{"formula": "Au4Cd2Sn3BiSb2", "sg": "I-42m, No. 121", "xc": "PBEsol", "bulk modulus [GPa]": 79}
{"formula": "In2GaAl2N5", "sg": "R3m", "xc": "PBEsol", "volume [Å³ per atom]": 12.6}
{"formula": "BiPO4", "sg": "Cmcm", "xc": "PBEsol", "formation energy [eV per atom]": -2.01, "expt.": "BiPO4 (monoclinic, P21/c): formation enthalpy = -1173 kJ/mol"}
{"formula": "magnesium antimonide MgSb2", "sg": "Pna21, No. 33", "xc": "MACE-MPA-0 (machine-learned potential)", "formation energy [eV per atom]": -0.12}